Computed values

PBEsol run on Cu3Au-type PtCu3 finished: cell length a = 3.669 angstrom, calculated density = 12.96 g cm⁻³, mean distance to the closest neighbouring atom = 2.595 angstrom, mean Cu–neighbor distance (12 nearest neighbors) = 2.595 angstrom [experimental value: a = 3.682 Å (ordered Cu3Au type)]
LDA run on cadmium tantalum nitride Cd2TaN3 (Cmc2_1, no. 36) finished: conduction-band effective mass = 0.58 m_e